First-principles data

| compound | space group | system | method | remark | result |
|---|---|---|---|---|---|
| ZnInGeAs<sub>3</sub> | Cm, no. 8 | -3% (001) biaxial strain | r2SCAN | - | average volume per atom 23.6 A^3/atom |
| ZrZnPbAl | Pmmm, no. 47 | - | r2SCAN | - | Θ<sub>D</sub> (elastic) 252.0 K |
| ZrMo<sub>2</sub>Se<sub>8</sub> | P-3m1, no. 164 | - | rev-vdW-DF2 | without LO-TO splitting | maximum zone-center phonon frequency (no LO-TO splitting) 359 cm-1 |
| carbon diselenide (CSe<sub>2</sub>) | Cmce, no. 64 | - | LDA | doubtful: it relaxed to a cell whose proportions differ from the given one's by over 8% | direction-averaged hole mass m<sub>h</sub> (harmonic mean) 0.440 m₀ |
| AgIn | R-3m | - | SCAN | doubtful: it includes the strain energy of another functional's geometry | ΔH<sub>f</sub> 0.02 eV atom⁻¹ |
| BaMgYTaO<sub>6</sub> | F-43m, no. 216 | - | HSE06 | - | density 6.935 g/cm³; average distance from each atom to its closest neighbor 2.140 Å; lattice constant a 7.965 Å; average nearest-neighbor distance at the 12-coordinate Y site 2.816 Å |
| IrGe | P2<sub>1</sub>/c, no. 14 | - | PBEsol | - | softest optical mode frequency at q = 0 (negative if unstable) 82.22 cm-1 |
| C<sub>17</sub>H<sub>10</sub>N<sub>5</sub>O<sub>8</sub>Se<sub>4</sub> | P-1, no. 2 | - | rVV10 | - | average volume per atom 12.0 A^3/atom |
| Zn<sub>2</sub>SeTe | Pmmn, no. 59 | - | OFR2 | - | reflectivity R(λ = 589 nm) 36.88 %; real refractive index (589 nm) 4.021; extinction coefficient at 589 nm 0.519; real refractive index (193 nm) 1.023; extinction coefficient at 193 nm 1.931 |
| MgInSnSb | P4mm, no. 99 | - | HSE06 | - | mean density of states in a window of roughly ±0.2 eV centred on E<sub>F</sub> 0.376 states/eV per atom; average band velocity magnitude at E<sub>F</sub> 10.39 10⁵ m/s |
| Li2SiTe3 | Imm2 | - | HSE06 | without LO-TO splitting | maximum zone-center phonon frequency (no LO-TO splitting) 405 cm-1 |
| Ge<sub>3</sub>S<sub>2</sub>Te<sub>4</sub> | P3m1, no. 156 | +1% (0001) biaxial strain | HSE06 | - | mean density of states in a window of roughly ±0.2 eV centred on E<sub>F</sub> 0.460 states/eV per atom |
| Pd2SnS6 | C2/m | on the lattice of Pd2GeS6 | rev-vdW-DF2 | - | direction-averaged hole mass m<sub>h</sub> (harmonic mean) 0.764 m₀; median of the optical transition energies 2.228 eV |
| SbGaO<sub>2</sub>Se | P4mm, no. 99 | -1.5% (001) biaxial strain | PBEsol | - | median of the optical transition energies 4.345 eV; energy relative to the unstrained structure 5.610 meV per atom; mean in-plane normal stress in the tension-positive convention -3.648 GPa |
| PbFCl-type lanthanum sulfofluoride | - | +0.5% (001) biaxial strain | PBEsol | without LO-TO splitting | maximum zone-center phonon frequency (no LO-TO splitting) 334 cm-1 |
| BaSrAgBi | F-43m, no. 216 | - | PBEsol | without LO-TO splitting | maximum zone-center phonon frequency (no LO-TO splitting) 99 cm-1 |